Mg at the Σ7 (321)[-111] symmetric tilt grain boundary in bcc Mo, 1.08 solute atoms per nm² by r2SCAN (remark: this method missed its lab check) -> energy change on moving the solute from its most stable bulk Mo site to the most stable segregation site (negative if bound) -0.50 eV